DFT results

Task: estimate the r2SCAN meta-GGA result for B11 ZrAg [P4/nmm] (r2SCAN structure).
Answer: product ρλ of resistivity and mean free path (constant mean free path, along a) 12.2 ×10⁻¹⁶ Ω m², product ρλ of resistivity and mean free path (constant mean free path, along c) 16.5 ×10⁻¹⁶ Ω m² and product ρλ of resistivity and mean free path (constant mean free path, from the conductivity's mean over directions) 13.3 ×10⁻¹⁶ Ω m²

Task: estimate the r2SCAN + spin-orbit coupling result for Ni9 Ti2 Zr1 [R-3m] (after r2SCAN structural relaxation).
Answer: product ρλ of resistivity and mean free path (constant mean free path, along a) 64.0 ×10⁻¹⁶ Ω m², product ρλ of resistivity and mean free path (constant mean free path, along c) 30.8 ×10⁻¹⁶ Ω m² and product ρλ of resistivity and mean free path (constant mean free path, from the conductivity's mean over directions) 47.1 ×10⁻¹⁶ Ω m²

Q: What does DFT (PBEsol) give for In3 Mg1 [Pm-3m] (after r2SCAN structural relaxation)?
A: The product ρλ of resistivity and mean free path (constant mean free path) is 9.41 ×10⁻¹⁶ Ω m².

Q: What does HSE06 hybrid DFT give for Heusler LuAu2In (after r2SCAN structural relaxation)?
A: The product ρλ of resistivity and mean free path (constant mean free path) is 11.7 ×10⁻¹⁶ Ω m².

Task: estimate the LAK result for tetragonal tungsten silicide (after r2SCAN structural relaxation).
Answer: product ρλ of resistivity and mean free path (constant mean free path, along a) 56.4 ×10⁻¹⁶ Ω m², product ρλ of resistivity and mean free path (constant mean free path, along c) 48.8 ×10⁻¹⁶ Ω m² and product ρλ of resistivity and mean free path (constant mean free path, from the conductivity's mean over directions) 53.6 ×10⁻¹⁶ Ω m²

Q: What does HSE06 hybrid DFT give for Cu2 La1 Sn2 [P4/nmm] (after r2SCAN structural relaxation)?
A: The product ρλ of resistivity and mean free path (constant mean free path, along a) is 15.5 ×10⁻¹⁶ Ω m², the product ρλ of resistivity and mean free path (constant mean free path, along c) is 28.0 ×10⁻¹⁶ Ω m² and the product ρλ of resistivity and mean free path (constant mean free path, from the conductivity's mean over directions) is 18.2 ×10⁻¹⁶ Ω m².

Q: What does LAK give for Ir1 Si1 Ta1 [Pnma] (geometry optimized at the r²SCAN level, axis convention b < a < c)?
A: The product ρλ of resistivity and mean free path (constant mean free path, along a) is 52.7 ×10⁻¹⁶ Ω m², the product ρλ of resistivity and mean free path (constant mean free path, along b) is 36.4 ×10⁻¹⁶ Ω m², the product ρλ of resistivity and mean free path (constant mean free path, along c) is 60.0 ×10⁻¹⁶ Ω m² and the product ρλ of resistivity and mean free path (constant mean free path, from the conductivity's mean over directions) is 47.5 ×10⁻¹⁶ Ω m².

Q: What does r2SCAN + spin-orbit coupling give for Be2 Ta1 [Fd-3m] (after r2SCAN structural relaxation)?
A: The product ρλ of resistivity and mean free path (constant mean free path) is 16.4 ×10⁻¹⁶ Ω m².

Task: estimate the DFT (PBEsol) result for D022 Al3Hf (after r2SCAN structural relaxation).
Answer: product ρλ of resistivity and mean free path (constant mean free path, along a) 14.9 ×10⁻¹⁶ Ω m², product ρλ of resistivity and mean free path (constant mean free path, along c) 16.0 ×10⁻¹⁶ Ω m² and product ρλ of resistivity and mean free path (constant mean free path, from the conductivity's mean over directions) 15.2 ×10⁻¹⁶ Ω m²

Task: estimate the r2SCAN + spin-orbit coupling result for Ga1 Rh1 Y1 [Pnma] (geometry optimized at the r²SCAN level, axis convention b < a < c).
Answer: product ρλ of resistivity and mean free path (constant mean free path, along a) 16.3 ×10⁻¹⁶ Ω m², product ρλ of resistivity and mean free path (constant mean free path, along b) 9.65 ×10⁻¹⁶ Ω m², product ρλ of resistivity and mean free path (constant mean free path, along c) 52.9 ×10⁻¹⁶ Ω m² and product ρλ of resistivity and mean free path (constant mean free path, from the conductivity's mean over directions) 16.3 ×10⁻¹⁶ Ω m²

Task: estimate the TASK result for Cu1 Mg2 [Fddd] (a < b < c) (remark: not checked against measurements).
Answer: product ρλ of resistivity and mean free path (constant mean free path, along a) 13.5 ×10⁻¹⁶ Ω m², product ρλ of resistivity and mean free path (constant mean free path, along b) 15.9 ×10⁻¹⁶ Ω m², product ρλ of resistivity and mean free path (constant mean free path, along c) 20.4 ×10⁻¹⁶ Ω m² and product ρλ of resistivity and mean free path (constant mean free path, averaged over directions) 16.1 ×10⁻¹⁶ Ω m²

Q: What does r2SCAN + spin-orbit coupling give for La1 Pt1 Si2 [Cmcm] (r²SCAN geometry, c < a < b setting)?
A: The product ρλ of resistivity and mean free path (constant mean free path, along a) is 15.1 ×10⁻¹⁶ Ω m², the product ρλ of resistivity and mean free path (constant mean free path, along b) is 32.9 ×10⁻¹⁶ Ω m², the product ρλ of resistivity and mean free path (constant mean free path, along c) is 15.1 ×10⁻¹⁶ Ω m² and the product ρλ of resistivity and mean free path (constant mean free path, from the conductivity's mean over directions) is 18.4 ×10⁻¹⁶ Ω m².

Task: estimate the r2SCAN meta-GGA result for Bi2 Zr1 [Pnnm] (r²SCAN geometry, c < a < b setting) (remark: without dispersion, so weakly bound layers or chains may lie too far apart).
Answer: product ρλ of resistivity and mean free path (constant mean free path, along a) 140 ×10⁻¹⁶ Ω m², product ρλ of resistivity and mean free path (constant mean free path, along b) 60.9 ×10⁻¹⁶ Ω m², product ρλ of resistivity and mean free path (constant mean free path, along c) 77.4 ×10⁻¹⁶ Ω m² and product ρλ of resistivity and mean free path (constant mean free path, from the conductivity's mean over directions) 82.3 ×10⁻¹⁶ Ω m²

Q: What does LAK give for anti-CdI2-type dititanium monoxide (after r2SCAN structural relaxation)?
A: The product ρλ of resistivity and mean free path (constant mean free path, along a) is 20.6 ×10⁻¹⁶ Ω m², the product ρλ of resistivity and mean free path (constant mean free path, along c) is 11.3 ×10⁻¹⁶ Ω m² and the product ρλ of resistivity and mean free path (constant mean free path, from the conductivity's mean over directions) is 16.2 ×10⁻¹⁶ Ω m².

Task: estimate the HSE06 hybrid DFT result for ThCr2Si2-type BaRu2As2 [I4/mmm] (r2SCAN structure).
Answer: product ρλ of resistivity and mean free path (constant mean free path, along a) 28.5 ×10⁻¹⁶ Ω m², product ρλ of resistivity and mean free path (constant mean free path, along c) 35.8 ×10⁻¹⁶ Ω m² and product ρλ of resistivity and mean free path (constant mean free path, from the conductivity's mean over directions) 30.6 ×10⁻¹⁶ Ω m²

Q: What does DFT (PBEsol) give for Heusler ScPd2Sn (after r2SCAN structural relaxation)?
A: The product ρλ of resistivity and mean free path (constant mean free path) is 14.1 ×10⁻¹⁶ Ω m².